Relaxed structures from a DFT study of B on Ga's site at the Sb core of the 90° Shockley partial in GaSb (F-43m)

They can include metastable forms and reference structures, such as a clean host or a free molecule. Learned potentials proposed many of the starting structures, and made any amorphous part.

The defect in the dipole's cell (BGa287Sb288, charge -2), relaxed in r2SCAN:
576
Lattice="21.2393 -21.3152 0.0118 23.7565 21.3152 -0.032 0 0 17.3492" pbc="T T T"
Sb 22.115 -18.215 0.007
Ga 24.589 -17.311 0.006
Sb 11.875 -11.133 0.008
Sb 19.432 -11.118 0.001
Ga 21.943 -10.223 -0.001
Sb 21.987 -7.562 0.002
Ga 24.496 -6.66 -0.002
Ga 31.942 -6.692 0
Ga 9.308 -6.629 0.009
Sb 32.062 -4.054 -0.011
Sb 9.217 -3.963 0.012
Sb 24.622 -4.002 0.002
Ga 34.57 -3.236 0.04
Ga 4.153 -3.105 0.013
Ga 19.664 -3.122 -0.003
Ga 27.133 -3.094 -0.007
Sb 20.011 -0.473 -0.001
Sb 27.414 -0.442 -0.006
Ga 1.258 0.445 0.037
Sb 22.843 3.099 -0.004
Sb 30.383 3.097 0.002
Sb 15.512 3.23 -0.005
Ga 32.983 3.92 0.042
Ga 17.992 4.046 -0.004
Ga 25.367 4.006 -0.001
Sb 33.058 6.607 0.016
Sb 18.065 6.678 -0.004
Sb 25.493 6.664 -0.006
Ga 35.605 7.476 -0.019
Ga 20.548 7.561 -0.008
Ga 28.014 7.551 0
Sb 20.574 10.207 -0.008
Sb 28.058 10.214 -0.009
Ga 15.615 11.039 0.009
Ga 23.062 11.102 -0.016
Ga 30.577 11.098 0.001
Sb 15.593 13.667 0.04
Sb 23.027 13.755 -0.021
Sb 30.555 13.767 -0.014
Ga 25.517 14.651 -0.022
Sb 25.416 17.307 -0.026
Sb 3.794 -0.448 0.099
Ga 8.605 0.428 0.071
Sb 34.951 -0.641 0.273
Ga 14.949 0.669 0.339
Ga 12.66 0.66 1.338
Sb 13.233 -3.873 1.997
Sb 37.581 -0.607 1.958
Sb 11.872 3.153 2.018
Sb 28.189 -14.618 2.147
Sb 30.633 -11.088 2.136
Ga 33.134 -10.271 2.15
Ga 13.178 -6.565 2.087
Sb 28.346 -4.013 2.146
Ga 38.024 -3.202 2.053
Ga 15.865 -3.058 2.139
Ga 30.852 -3.14 2.146
Sb 31.072 -0.484 2.109
Ga 42.524 0.453 2.128
Ga 36.909 3.777 2.123
Ga 7.027 4.058 2.116
Ga 14.282 4.149 2.127
Sb 36.875 6.508 2.133
Ga 9.415 7.6 2.09
Ga 19.321 11.112 2.145
Sb 19.277 13.763 2.126
Ga 21.759 14.636 2.141
Sb 21.61 17.282 2.101
Ga 24.088 18.186 2.118
Sb 23.788 20.847 2.148
Sb 18.356 -18.216 2.156
Ga 20.848 -17.311 2.168
Sb 20.738 -14.656 2.167
Ga 15.637 -13.832 2.166
Ga 23.233 -13.764 2.165
Sb 15.646 -11.136 2.161
Sb 23.201 -11.108 2.164
Ga 10.623 -10.183 2.181
Ga 18.168 -10.229 2.173
Ga 25.692 -10.202 2.164
Sb 18.214 -7.553 2.181
Sb 25.728 -7.551 2.163
Sb 33.132 -7.648 2.153
Sb 10.638 -7.481 2.171
Ga 35.603 -6.775 2.23
Ga 20.743 -6.671 2.174
Ga 28.225 -6.665 2.152
Sb 5.46 -3.969 2.19
Sb 20.873 -4.007 2.184
Ga 23.401 -3.101 2.172
Ga 7.969 -3.025 2.227
Sb 16.413 -0.44 2.241
Sb 23.68 -0.446 2.186
Ga 18.907 0.433 2.203
Ga 5.097 0.457 2.249
Ga 26.206 0.469 2.159
Sb 34.258 2.954 2.212
Sb 4.593 3.1 2.165
Sb 19.143 3.089 2.168
Sb 26.601 3.112 2.173
Ga 21.637 3.994 2.171
Ga 29.165 3.99 2.186
Sb 21.758 6.652 2.163
Sb 29.273 6.659 2.173
Sb 14.348 6.76 2.159
Ga 31.823 7.511 2.198
Ga 16.846 7.555 2.165
Ga 24.257 7.558 2.164
Sb 16.857 10.185 2.172
Sb 24.302 10.217 2.158
Sb 31.859 10.204 2.171
Ga 26.806 11.116 2.159
Sb 26.788 13.778 2.153
Ga 29.296 14.682 2.158
Sb 35.588 -4.147 2.281
Sb 7.686 -0.359 2.412
Ga 33.604 0.328 2.352
Sb 12.671 -0.386 3.869
Ga 12.084 -2.984 4.221
Ga 38.745 0.422 4.162
Ga 10.667 4.112 4.217
Sb 10.652 6.74 4.244
Sb 22.111 -18.211 4.339
Ga 24.588 -17.311 4.343
Sb 16.964 -14.67 4.332
Sb 24.474 -14.66 4.336
Ga 19.472 -13.775 4.336
Ga 26.952 -13.766 4.33
Sb 11.883 -11.136 4.34
Sb 19.448 -11.112 4.335
Sb 26.909 -11.12 4.33
Ga 14.393 -10.182 4.32
Ga 21.956 -10.223 4.334
Ga 29.391 -10.245 4.313
Sb 22 -7.563 4.335
Sb 29.393 -7.613 4.323
Sb 14.415 -7.484 4.296
Ga 31.894 -6.832 4.319
Ga 24.504 -6.658 4.332
Ga 16.962 -6.623 4.349
Sb 31.906 -4.219 4.31
Sb 39.211 -4.058 4.285
Sb 24.637 -4.003 4.328
Ga 4.1 -3.117 4.336
Ga 27.149 -3.106 4.316
Sb 3.761 -0.456 4.345
Sb 27.4 -0.452 4.322
Sb 41.302 -0.475 4.261
Ga 29.905 0.426 4.27
Ga 1.249 0.452 4.325
Sb 15.428 3.098 4.273
Sb 22.851 3.103 4.344
Sb 30.428 3.055 4.349
Sb 38.313 3.06 4.297
Sb 8.2 3.228 4.321
Ga 17.917 3.973 4.329
Ga 25.374 4.011 4.34
Ga 40.824 3.982 4.295
Sb 18.033 6.625 4.329
Sb 25.503 6.675 4.333
Ga 20.515 7.541 4.323
Ga 35.628 7.469 4.312
Ga 13.126 7.606 4.328
Ga 28.026 7.573 4.333
Sb 13.121 10.227 4.331
Sb 20.55 10.197 4.312
Sb 28.081 10.244 4.327
Ga 15.621 11.043 4.341
Ga 23.039 11.094 4.321
Ga 30.607 11.149 4.328
Sb 23.007 13.749 4.312
Sb 30.619 13.836 4.321
Ga 18.058 14.616 4.318
Ga 25.495 14.645 4.313
Sb 25.367 17.298 4.296
Ga 20.413 18.187 4.293
Ga 9.393 -6.511 4.35
Sb 17.054 -3.949 4.362
Sb 9.416 -3.798 4.356
Ga 19.631 -3.099 4.353
Sb 19.973 -0.45 4.437
Ga 15.155 0.423 4.391
Ga 22.513 0.451 4.391
Ga 33.065 3.855 4.406
Sb 33.087 6.563 4.373
Sb 15.609 13.668 4.361
Ga 34.329 -3.285 4.463
Ga 8.796 0.662 4.685
Sb 33.844 -0.688 4.903
Ga 11.077 0.652 5.69
Sb 31.237 -0.65 6.276
Sb 37.73 -0.497 6.396
Ga 42.522 0.447 6.442
Sb 11.814 3.144 6.366
Ga 9.423 7.58 6.435
Sb 18.349 -18.218 6.509
Ga 20.844 -17.319 6.513
Sb 20.734 -14.661 6.512
Sb 28.182 -14.611 6.516
Ga 15.698 -13.766 6.502
Ga 23.229 -13.772 6.51
Sb 15.676 -11.091 6.487
Sb 23.193 -11.114 6.508
Sb 30.633 -11.098 6.48
Ga 10.629 -10.193 6.512
Ga 18.197 -10.21 6.503
Ga 25.684 -10.215 6.498
Ga 33.12 -10.24 6.511
Sb 25.714 -7.565 6.503
Sb 33.119 -7.616 6.517
Sb 10.64 -7.491 6.514
Sb 18.24 -7.546 6.499
Ga 35.612 -6.801 6.541
Ga 20.767 -6.666 6.505
Ga 28.21 -6.695 6.497
Ga 13.175 -6.569 6.487
Sb 28.291 -4.051 6.5
Sb 5.413 -3.999 6.501
Sb 20.903 -4.008 6.503
Sb 13.223 -3.875 6.477
Ga 30.787 -3.248 6.47
Ga 37.981 -3.164 6.477
Ga 7.916 -3.055 6.5
Ga 23.438 -3.105 6.507
Sb 23.769 -0.456 6.527
Ga 26.285 0.467 6.518
Sb 4.583 3.112 6.505
Sb 19.114 3.082 6.506
Sb 26.617 3.115 6.505
Ga 14.299 4.009 6.458
Ga 21.619 3.993 6.501
Ga 29.173 3.994 6.492
Ga 37.037 3.954 6.507
Ga 7.03 4.068 6.516
Sb 36.947 6.628 6.489
Sb 14.324 6.659 6.479
Sb 21.742 6.657 6.498
Sb 29.279 6.663 6.498
Ga 16.815 7.519 6.493
Ga 31.822 7.53 6.51
Ga 24.246 7.553 6.495
Sb 16.846 10.157 6.502
Sb 24.29 10.212 6.491
Sb 31.859 10.216 6.496
Ga 19.322 11.07 6.487
Ga 26.795 11.107 6.49
Sb 19.297 13.716 6.478
Sb 26.768 13.767 6.483
Ga 21.764 14.64 6.483
Ga 29.274 14.66 6.479
Sb 21.656 17.293 6.474
Ga 24.126 18.2 6.478
Sb 23.826 20.864 6.474
Sb 35.586 -4.177 6.579
Ga 15.818 -3.016 6.554
Sb 7.341 -0.435 6.605
Ga 18.67 0.44 6.594
Ga 4.86 0.45 6.552
Sb 34.513 3.032 6.583
Sb 16.067 -0.354 6.742
Ga 35.271 0.45 6.806
Sb 11.075 -0.416 8.197
Ga 11.714 -3.012 8.544
Ga 29.415 -10.198 8.65
Sb 14.452 -7.531 8.634
Sb 27.595 -0.453 8.621
Sb 41.391 -0.48 8.634
Ga 30.204 0.441 8.602
Ga 38.887 0.386 8.59
Sb 30.478 3.094 8.635
Ga 10.679 4.091 8.554
Sb 10.642 6.719 8.604
Ga 13.125 7.57 8.644
Ga 18.061 14.588 8.644
Ga 20.408 18.172 8.65
Sb 22.106 -18.214 8.69
Ga 24.581 -17.313 8.685
Sb 16.963 -14.663 8.681
Sb 24.482 -14.655 8.68
Ga 19.472 -13.767 8.684
Ga 26.949 -13.716 8.674
Sb 11.887 -11.123 8.689
Sb 19.446 -11.101 8.68
Sb 26.923 -11.074 8.671
Ga 14.409 -10.213 8.663
Ga 21.956 -10.212 8.679
Sb 22.001 -7.551 8.681
Sb 29.442 -7.554 8.667
Ga 16.992 -6.658 8.672
Ga 24.512 -6.653 8.679
Ga 31.936 -6.69 8.686
Ga 9.308 -6.631 8.681
Sb 39.211 -4.091 8.668
Sb 9.214 -3.964 8.683
Sb 17.119 -3.995 8.667
Sb 24.652 -3.993 8.684
Sb 31.996 -4.045 8.684
Ga 4.133 -3.104 8.691
Ga 19.675 -3.117 8.676
Ga 27.174 -3.093 8.684
Sb 20.025 -0.468 8.68
Ga 1.249 0.446 8.715
Ga 8.603 0.429 8.746
Ga 22.545 0.449 8.673
Sb 38.331 3.024 8.677
Sb 8.262 3.108 8.653
Sb 22.846 3.101 8.667
Sb 15.508 3.232 8.67
Ga 33.083 3.904 8.7
Ga 25.37 4.006 8.665
Ga 40.823 3.986 8.665
Ga 17.987 4.051 8.671
Sb 33.095 6.6 8.668
Sb 18.06 6.683 8.667
Sb 25.492 6.665 8.663
Ga 28.014 7.55 8.661
Ga 35.636 7.489 8.667
Ga 20.539 7.577 8.668
Sb 13.12 10.198 8.655
Sb 20.563 10.226 8.671
Sb 28.057 10.215 8.658
Ga 15.618 11.029 8.669
Ga 23.053 11.112 8.66
Ga 30.575 11.103 8.66
Sb 15.605 13.653 8.689
Sb 23.018 13.765 8.657
Sb 30.553 13.771 8.652
Ga 25.508 14.66 8.656
Sb 25.388 17.314 8.661
Ga 34.504 -3.266 8.798
Sb 3.787 -0.446 8.774
Ga 14.943 0.671 9.016
Sb 34.999 -0.68 9.207
Ga 12.655 0.66 10.014
Sb 37.601 -0.675 10.645
Sb 13.233 -3.871 10.67
Sb 11.87 3.152 10.693
Sb 28.187 -14.616 10.825
Ga 23.234 -13.761 10.847
Sb 15.651 -11.132 10.842
Sb 23.206 -11.104 10.845
Sb 30.628 -11.085 10.818
Ga 33.121 -10.257 10.836
Ga 25.698 -10.195 10.846
Sb 33.119 -7.631 10.85
Sb 10.639 -7.478 10.845
Sb 25.742 -7.542 10.847
Ga 13.179 -6.563 10.763
Ga 28.241 -6.65 10.841
Ga 15.865 -3.056 10.812
Ga 23.424 -3.095 10.849
Sb 23.764 -0.445 10.841
Ga 42.522 0.448 10.821
Ga 26.333 0.454 10.805
Sb 4.593 3.1 10.84
Sb 19.142 3.094 10.84
Sb 26.625 3.108 10.821
Ga 21.637 3.999 10.838
Ga 29.188 3.974 10.819
Ga 7.027 4.058 10.792
Ga 14.279 4.148 10.803
Sb 36.886 6.514 10.834
Sb 29.284 6.65 10.819
Sb 21.756 6.655 10.831
Sb 14.347 6.758 10.836
Ga 31.824 7.527 10.834
Ga 9.413 7.602 10.768
Ga 16.845 7.554 10.838
Ga 24.256 7.559 10.832
Sb 16.857 10.182 10.841
Sb 24.301 10.218 10.828
Sb 31.859 10.215 10.825
Ga 19.32 11.111 10.843
Ga 26.806 11.115 10.827
Sb 19.277 13.761 10.848
Sb 26.787 13.777 10.824
Ga 21.758 14.637 10.827
Ga 29.295 14.68 10.829
Sb 21.606 17.282 10.85
Ga 24.084 18.187 10.833
Sb 23.787 20.849 10.831
Sb 18.357 -18.221 10.864
Ga 20.848 -17.311 10.862
Sb 20.739 -14.656 10.851
Ga 15.644 -13.827 10.853
Ga 10.626 -10.179 10.857
Ga 18.173 -10.225 10.852
Sb 18.221 -7.548 10.859
Ga 35.619 -6.86 10.893
Ga 20.752 -6.666 10.852
Sb 5.458 -3.97 10.859
Sb 20.89 -4.001 10.86
Sb 28.377 -3.996 10.856
Ga 38.017 -3.278 10.898
Ga 30.891 -3.126 10.887
Ga 7.967 -3.026 10.897
Sb 31.204 -0.478 10.871
Sb 16.411 -0.439 10.913
Ga 18.903 0.438 10.873
Ga 5.096 0.458 10.923
Sb 34.263 3.015 10.924
Ga 36.919 3.782 10.861
Sb 35.603 -4.256 10.956
Sb 7.686 -0.36 11.085
Ga 33.686 0.411 11.214
Sb 12.669 -0.387 12.542
Ga 12.084 -2.984 12.894
Sb 15.43 3.095 12.945
Ga 10.667 4.111 12.892
Sb 10.653 6.74 12.919
Sb 22.126 -18.209 13.021
Ga 24.6 -17.301 13.021
Sb 16.932 -14.723 13.016
Sb 24.486 -14.648 13.014
Ga 19.445 -13.802 13.018
Ga 26.965 -13.744 13.008
Sb 11.881 -11.132 13.02
Sb 19.436 -11.132 13.013
Sb 26.933 -11.092 13.009
Ga 14.39 -10.183 12.999
Ga 21.948 -10.23 13.012
Ga 29.417 -10.196 12.995
Sb 22.001 -7.567 13.012
Sb 29.446 -7.553 13.01
Sb 14.414 -7.484 12.972
Ga 24.508 -6.653 13.011
Ga 31.941 -6.698 13.02
Ga 16.961 -6.624 13.023
Ga 9.392 -6.51 13.023
Sb 24.651 -3.996 13.012
Sb 17.054 -3.949 13.034
Sb 9.417 -3.798 13.026
Ga 4.117 -3.119 13.015
Ga 19.631 -3.097 13.02
Ga 27.167 -3.091 13.017
Sb 3.767 -0.458 13.021
Sb 41.286 -0.483 12.952
Sb 27.475 -0.44 13.014
Ga 38.662 0.223 13.015
Ga 22.536 0.448 13.03
Ga 1.256 0.452 13.003
Ga 30.002 0.464 13.024
Sb 38.247 2.91 13.035
Sb 22.859 3.101 13.003
Sb 30.404 3.105 13.018
Sb 8.202 3.227 12.995
Ga 40.755 3.914 12.997
Ga 17.918 3.976 13.003
Ga 25.386 4.004 12.996
Sb 18.033 6.629 13.005
Sb 33.061 6.637 13.027
Sb 25.508 6.669 12.994
Ga 20.52 7.531 12.999
Ga 35.617 7.476 12.997
Ga 13.125 7.606 13.003
Ga 28.033 7.562 12.99
Sb 13.122 10.227 13.005
Sb 20.558 10.183 12.994
Sb 28.084 10.235 12.99
Ga 15.629 11.018 13.02
Ga 23.045 11.088 12.997
Ga 30.608 11.144 12.995
Sb 15.62 13.633 13.044
Sb 23.012 13.741 12.991
Sb 30.621 13.832 12.99
Ga 18.043 14.639 13.035
Ga 25.5 14.637 12.991
Sb 25.39 17.292 12.982
Ga 20.354 18.185 13.036
Sb 32.057 -4.062 13.059
Ga 34.542 -3.193 13.138
Sb 19.987 -0.448 13.093
Ga 15.153 0.422 13.062
Ga 32.991 3.964 13.066
Sb 39.116 -4.029 13.232
Sb 35.043 -0.617 13.251
Ga 8.797 0.661 13.359
Ga 11.077 0.651 14.365
Sb 11.816 3.143 15.04
Ga 42.53 0.429 15.115
Ga 14.301 4.004 15.131
Ga 9.434 7.597 15.108
Sb 18.353 -18.236 15.182
Ga 20.844 -17.321 15.186
Sb 20.734 -14.663 15.186
Sb 28.194 -14.601 15.19
Ga 15.631 -13.836 15.176
Ga 23.231 -13.766 15.184
Sb 15.645 -11.141 15.161
Sb 23.201 -11.107 15.182
Sb 30.655 -11.076 15.153
Ga 10.622 -10.186 15.188
Ga 18.168 -10.241 15.176
Ga 25.694 -10.196 15.172
Ga 33.142 -10.203 15.179
Sb 18.224 -7.569 15.172
Sb 33.163 -7.569 15.187
Sb 10.637 -7.486 15.189
Sb 25.735 -7.541 15.18
Ga 35.668 -6.763 15.218
Ga 20.751 -6.679 15.176
Ga 13.172 -6.568 15.161
Ga 28.234 -6.645 15.175
Sb 35.863 -4.137 15.238
Sb 5.431 -4.005 15.175
Sb 20.887 -4.018 15.172
Sb 28.359 -3.992 15.188
Sb 13.222 -3.874 15.15
B 38.024 -3.293 15.168
Ga 7.927 -3.056 15.174
Ga 23.418 -3.109 15.175
Ga 30.863 -3.107 15.196
Ga 15.816 -3.016 15.226
Sb 37.657 -0.98 15.175
Sb 23.745 -0.458 15.183
Sb 31.205 -0.466 15.198
Ga 4.866 0.453 15.226
Ga 26.252 0.472 15.166
Sb 34.231 2.988 15.23
Sb 4.596 3.116 15.18
Sb 19.119 3.082 15.176
Sb 26.6 3.119 15.177
Ga 36.865 3.795 15.176
Ga 21.629 3.983 15.169
Ga 29.148 4.013 15.18
Ga 7.041 4.076 15.19
Sb 36.868 6.518 15.164
Sb 21.751 6.645 15.169
Sb 14.327 6.653 15.15
Sb 29.266 6.676 15.174
Ga 16.817 7.518 15.175
Ga 24.256 7.542 15.165
Ga 31.806 7.547 15.194
Sb 16.847 10.155 15.191
Sb 24.299 10.201 15.163
Sb 31.852 10.227 15.175
Ga 19.328 11.054 15.167
Ga 26.804 11.094 15.161
Sb 19.299 13.695 15.161
Sb 26.777 13.755 15.156
Ga 21.764 14.628 15.16
Ga 29.282 14.651 15.155
Sb 21.68 17.28 15.15
Ga 24.143 18.199 15.155
Sb 23.835 20.86 15.152
Sb 7.345 -0.438 15.28
Ga 18.675 0.44 15.255
Sb 16.071 -0.355 15.41
Ga 33.78 0.328 15.351
Sb 11.077 -0.415 16.872
Sb 39.109 -4.045 17.098
Ga 11.716 -3.011 17.22
Ga 38.856 0.281 17.202
Ga 10.682 4.091 17.227
Sb 16.938 -14.697 17.345
Ga 26.952 -13.714 17.345
Sb 26.928 -11.071 17.342
Ga 14.396 -10.224 17.332
Ga 29.42 -10.195 17.319
Sb 29.448 -7.552 17.335
Sb 14.445 -7.54 17.306
Ga 16.984 -6.665 17.343
Sb 17.11 -4 17.339
Sb 41.386 -0.491 17.296
Ga 22.524 0.449 17.335
Ga 29.93 0.463 17.294
Sb 38.285 2.929 17.29
Sb 8.265 3.109 17.328
Ga 40.773 3.946 17.308
Sb 10.645 6.719 17.275
Ga 13.128 7.566 17.312
Sb 13.126 10.193 17.318
Ga 18.035 14.625 17.287
Ga 20.349 18.166 17.264
Sb 24.486 -14.653 17.351
Ga 19.45 -13.787 17.351
